First-principles data

Crystal	Symmetry	Case	Theory	Remark	Result
V_O with added S near the a-Al2O3/a-InGaZnO4 interface	-	6.4 Å into the amorphous InGaZnO4 from interface 1	r2SCAN meta-GGA	one site in one model; not checked against measurements	binding energy of S relative to a free S atom (positive if bound), charge state 0 before and after binding 3.45 eV
CsCl-type TiBe	-	r2SCAN structure	LAK + Boltzmann transport with a constant mean free path	not checked against measurements	transverse orbital magnetoresistance Δρ/ρ at Bλ = 100 T nm (averaged over three axes) 1.5 %; transverse orbital magnetoresistance Δρ/ρ at Bλ = 1000 T nm (averaged over three axes) 77 %; longitudinal orbital MR ratio [ρ(B) − ρ(0)]/ρ(0) at Bℓ = 100 T nm, three-axis mean 0.85 %; longitudinal orbital MR ratio [ρ(B) − ρ(0)]/ρ(0) at Bℓ = 1000 T nm, three-axis mean 22 %
gaseous tetramethoxotitanium (Ti(OMe)4)	-	C atom (bonded to 3 H and O; one of 4 alike), isolated molecule	r2SCAN+rVV10	-	shortest C–H bond length 1.09 angstrom; distance from C to its farthest bonded H neighbor 1.10 angstrom; bonded C–O distance 1.40 angstrom
InGaZnO4 with an amorphous structure	-	O atom (bonded to 2 In and 1 Ga at 1.93 to 2.18 Å), defect-free, quenched sample 7	HSE06 on r2SCAN geometries	such values missed their lab check; a learned potential made the glass	¹⁷O C_Q 4.45 MHz
sapphire (Al2O3)	-	substitutional nitrogen on the oxygen site paired with substitutional silicon on the aluminum site (N_O–Si_Al), charge 0, C1 symmetry, atom: the defect's Si, with 1 N and 5 O as neighbours	r2SCAN meta-GGA	-	highest single-atom vibrational wavenumber with all other atoms frozen 574 cm⁻¹; second-highest vibrational wavenumber from the single-atom partial Hessian (all other atoms frozen) 487 cm⁻¹; Einstein wavenumber along the softest principal axis (all other atoms fixed) 455 cm⁻¹
B in place of one Ni atom 5.2 Å below the ferromagnetic Ni(100) surface	-	-	BEEF-vdW on rescaled rev-vdW-DF2 geometries	the same calculation in rev-vdW-DF2 missed its lab check on pure metals	energy to replace one nickel atom with boron, referred to gaseous BH3 less 3/2 H2 and to ferromagnetic solid nickel -0.11 eV
the gas-phase ion-pair formation e⁻ + HfF(NMe2)3 → HfF(NMe2)2⁺ + NMe2⁻ + e⁻	-	-	r2SCAN-D4//ωB97X-D3(BJ)	not checked against measurements	thermochemical reaction threshold ΔE(0 K) 9.45 eV
isolated Ca⁰–La⁰ atom pair	-	lowest electronic state found, relative to the separate atoms	scalar-relativistic r2SCAN	not checked against measurements	E_int at R = 0.6 Å 1039.6 eV; E_int at R = 0.7 Å 617.8 eV; E_int at R = 0.8 Å 393.0 eV; E_int at R = 0.9 Å 262.0 eV
a-SiO2 with a surface OH coverage of 4.1 per nm²	-	reaction O-H* + HfI4 → O-HfI3* + HI, 1.45 nm² cell	r2SCAN+rVV10	one patch of a glass that a learned potential made; the slab has a lower form	Hf-O distance of the bond formed in the reaction, in the product geometry 1.91 angstrom
cubic BAs	F-43m, #216	substitutional nickel on the boron site (Ni_B), charge -1, 2 unpaired electrons	HSE06 hybrid DFT	from a small supercell, whose images affect the defect strongly; rough, as an atom is too loosely held to be harmonic	on-site force constant of Ni along the softest direction 13.5 eV/Å²; on-site IFC of Ni (intermediate axis) 13.5 eV/Å²; on-site IFC of Ni (stiffest axis) 19.9 eV/Å²
a free-standing (111) film of 2 cation layers cut from polar orthorhombic (Pca21) HfO2	-	polar axis c, bare	HSE06 on r2SCAN+rVV10 geometries	not checked against measurements; includes the effect of the field from its faces' net charge	surface excess energy per unit area relative to the parent crystal, averaged over both sides 1.225 J m⁻²; energy measured from that of the bulk P21/c monoclinic structure 930.8 meV per cation
amorphous Ga2O3	-	Ga atom (bonded to 5 O at 1.88 to 2.05 Å) (the lower in coupling of 2 such), defect-free, quenched sample 3	LAK on r2SCAN geometries	such values missed their lab check; a learned potential made the glass	⁷¹Ga quadrupolar coupling constant C_Q -13.6 MHz
amorphous InGaZnO4 capped with amorphous SiO2 (model no. 2)	-	model's 2 O atoms bonded to two Zn and one Si in the amorphous SiO2 in a stack	PBEsol on HSE06 geometries	atoms' shifts narrowly missed their lab check; one small model of the interface; includes this model's interface dipole	average O 1s binding-energy shift in the initial-state approximation, referenced to the mean of the oxygen atoms inside the amorphous InGaZnO4 0.14 eV; minimum initial-state ΔBE(O 1s) vs. mean line in the a-InGaZnO4 interior -0.33 eV; maximum initial-state O 1s core-level shift relative to the mean line inside the amorphous InGaZnO4 0.60 eV
cubic In2O3	-	substitutional silicon on the indium site paired with a native oxygen interstitial (Si_In–O_i), in its lowest form at each charge	r2SCAN meta-GGA	not checked against measurements	lowest principal elastic dipole moment at charge +1 and EF = Ev (positive sign: defect expands the lattice) -7.9 eV; second-largest principal value of the elastic dipole tensor Pij at q = +1 with the Fermi level at the valence band edge (positive sign for expansion) -5.2 eV; largest principal value of the elastic dipole tensor in charge state +1 with the Fermi level at the VBM (positive for lattice expansion) 0.8 eV
β-Si3N4	P6_3/m, #176	gold interstitial (Au_i), net spin 1 μB at charge -2 and 0 μB at charge -3	DD-r2SCAN	one charge is never the lowest (negative U); such values missed their lab check	relaxation energy in charge state -2, from the equilibrium geometry of charge state -3 1.10 eV; Huang-Rhys parameter for charge state -2, from the relaxed geometry of charge state -3 17; effective phonon energy at charge -2, -2/-3 configuration coordinate 60 meV; relaxation energy in charge state -3, from the equilibrium geometry of charge state -2 1.17 eV; Huang-Rhys parameter for charge state -3, from the relaxed geometry of charge state -2 16; effective phonon energy at charge -3, -2/-3 configuration coordinate 69 meV
CH3CCC(CH3)O/Mo(110) adsorption system	-	-	RPBE//rev-vdW-DF2	the same calculation in rev-vdW-DF2 missed its lab check	adsorption energy, with more negative values meaning stronger binding -3.30 eV; formation energy relative to CH4(g), H2O(g) and H2(g) 4.58 eV